crystal	symmetry	case	method	remark	result
tetragonal NbV2Mo	No. 123	-	MS-B86bl	-	density of states within about 0.2 eV of the Fermi level 1.310 states/eV per atom; mean Fermi velocity 3.950 10⁵ m/s
beta-Ti3Au	No. 223	Ti-site Pb (PbTi), 1 in 24	GGA-PBEsol	-	density of states within about 0.4 eV of the Fermi level 1.086 states/eV per atom
SrZn2InGa	I4mm	neutral Zn-on-Sr antisite, 25-atom cell	r²SCAN	-	density of states within about 0.4 eV of the Fermi level 0.339 states/eV per atom
rhombohedral Sc3InS6	No. 146	S-site As (AsS) (site 2 of 2), 16.7% As	r2SCAN+rVV10	-	net spin moment of the cell 1 μB; largest spin moment on one atom 0.349 μB
Na2ThF6	P321	-	r²SCAN	-	volume 13.1 Å³ per atom
Mg2Ir3Zn6	-	(100) slab, about 9 Å thick (on the ordered crystal's own axes)	HSE	-	work function 3.93 eV
Rh3Ni4	-	(001) film, about 12 Å thick ({100} on the underlying cubic axes), with Ru for the outermost Rh	HISS	-	computed band gap 0.00 eV
orthorhombic La2Zn4InGa	No. 25	-	SevenNet-0 (machine-learned potential)	-	volume 21.6 Å³ per atom
Mg2Zn3CdSe4Te2	Cm	-	r²SCAN	-	volume 26.8 Å³ per atom
trigonal Hf3Co2Cu3	No. 157	-	r²SCAN	-	density of states within about 0.4 eV of the Fermi level 0.716 states/eV per atom
(001)-oriented orthorhombic LaGaSe2 surface	No. 63	8.4 Å film	r²SCAN	-	mean distance to the nearest neighbour 2.696 Å; distance between the film's outermost nuclei 6.829 Å; shortest distance between two atoms 2.485 Å
triclinic HgZn2SeTe2	No. 1	-	PBEsol0	-	computed widest gap near the Fermi level 1.240 eV; computed gap between filled and empty levels 1.240 eV
monoclinic CsAg3Te2	No. 12	-	HSE	-	lattice constant a 10.75 Å; lattice constant b 6.201 Å; lattice constant c 7.436 Å; density 4.769 g/cm³; mean distance to the nearest neighbour 2.888 Å; mean distance from Cs to its 6 nearest neighbours 3.981 Å
LiScTi2O6	R3	neutral Sc-on-Li antisite, 40-atom cell, from the pure elements	r²SCAN	-	defect formation energy -1.68 eV
orthorhombic SrScAgSSe2	No. 63	-	MS1	-	mean electron mass 0.74 electron masses
tetragonal B4P3Sb	No. 121	-	HSE	-	lattice constant a 4.693 Å; lattice constant c 9.356 Å; density 4.157 g/cm³; mean distance to the nearest neighbour 1.994 Å; mean distance from Sb to its 4 nearest neighbours 2.201 Å
trigonal niobium digermanide	No. 153	Nb-site Zr (ZrNb), 1 in 9	SevenNet-0 (machine-learned potential)	-	substitution energy -0.60 eV
orthorhombic Hg4S2SeTe	No. 38	-	r²SCAN	-	density 7.603 g/cm³; mean distance to the nearest neighbour 2.630 Å; lattice constant a 4.359 Å; lattice constant b 8.723 Å; lattice constant c 12.33 Å; mean distance from Hg to its 4 nearest neighbours 2.672 Å
rhombohedral Y3ScO6	No. 148	Y-site Mo (MoY), 1 in 12	r²SCAN	-	net spin moment of the cell 3 μB
monoclinic VPd6Cu2	No. 12	-	SevenNet-l3i5 (machine-learned potential)	-	elastic Debye temperature 285.2 K
hexagonal nickel nitride	No. 182	Ni-site Pt (PtNi), 1 in 18	DFT-LDA	-	density of states within about 0.4 eV of the Fermi level 0.714 states/eV per atom
Ti2CF2 MXene	-	nanosheet, 3 layers	rVV10	-	density of states within about 0.2 eV of the Fermi level 0.387 states/eV per atom
orthorhombic Zr2PtSi2	No. 71	neutral Pt-on-Si antisite (PtSi), 35-atom cell	HISS	-	density of states within about 0.4 eV of the Fermi level 0.394 states/eV per atom
hexagonal ZrMo3S8	No. 187	-	r²SCAN	-	density of states within about 0.4 eV of the Fermi level 0.133 states/eV per atom
cubic Mn2FeAs	No. 216	-	PET-OMat-S (machine-learned potential)	-	bulk modulus 187 GPa
Ta2O5	Cmmm	Bi substituting for Ta, 12.5% Bi	HSE	-	lattice constant a 3.859 Å; lattice constant b 13.11 Å; lattice constant c 3.861 Å; mean distance from the doped site to its 6 nearest neighbours 2.053 Å; change in volume per atom 1.630 %
tetragonal Y4Au3Zn	No. 123	Zn-site Sn (SnZn), 1 in 4	r2SCAN+rVV10	doubtful: it includes the strain energy of another functional's geometry	substitution energy -0.71 eV
trigonal NbV5	No. 164	-	PET-OMat-S (machine-learned potential)	-	volume 14.3 Å³ per atom
LiNbO3-type zinc metagermanate	-	Zn-site Sc (ScZn), 1 in 8	r²SCAN	-	lattice constant a 5.056 Å; lattice constant c 13.21 Å; mean distance from the doped site to its 3 nearest neighbours 2.036 Å; change in volume per atom 2.873 %
(110)-oriented tetragonal ScAg2Zn surface	No. 99	7.0 Å film	GGA-PBEsol	-	density of states within about 0.2 eV of the Fermi level 0.678 states/eV per atom
monoclinic Mg2Ge3O8	No. 12	-	WC	-	energy of formation -2.14 eV per atom
rhombohedral Pt2Cu	No. 166	-	r²SCAN	-	volume 14.2 Å³ per atom